{"formula": "Zr3Au2In", "sg": "P4/mmm", "case": "Hf_{Zr} (next to 4 Au, 4 In and 4 Zr), 1-in-12 replacement", "xc": "HSE03", "density of states within about 0.4 eV of the Fermi level [states/eV per atom]": 0.773}
{"formula": "CsCl-type ScCo (110) surface", "case": "13.0 Å thick film", "xc": "r2SCAN+rVV10", "work function [eV]": 4.2}